* (112̄0) Pb₄SnTe₅ surface (No. 166), thickness t = 9.1 Å: optB88-vdW (remark: doubtful: it includes the strain energy of another functional's geometry) surface energy per unit area 0.37 J/m^2
* (101̄0) HfN surface (No. 194), thickness t = 10.8 Å: WC (remark: doubtful: it includes the strain energy of another functional's geometry) surface energy per unit area 2.38 J/m^2
* Co2GeSi (P21), (100) surface, 4.5 Å film: LDA (remark: doubtful: it includes the strain energy of another functional's geometry) surface energy per unit area 1.86 J/m^2
* (112̄0) CuPt-ordered InP₀.₅As₀.₅ surface, thickness t = 8.5 Å: SevenNet-l3i5 (machine-learned potential) surface energy per unit area 0.49 J/m^2
* (100) Ga₃NSb₂ surface (No. 119), thickness t = 3.9 Å: MACE-MPA-0 (machine-learned potential) surface energy per unit area 0.29 J/m^2
* (001) rutile-type WO₂ surface, thickness t = 6.8 Å: PBEsol (remark: doubtful: it includes the strain energy of another functional's geometry) surface energy per unit area 1.85 J/m^2
* (001) MnP-type PtSi surface, thickness t = 12.0 Å: PBEsol (remark: doubtful: it includes the strain energy of another functional's geometry) surface energy per unit area 1.73 J/m^2
* (100) YRu₂Si₂ surface (No. 139), thickness t = 8.3 Å: PBEsol surface energy per unit area 2.45 J/m^2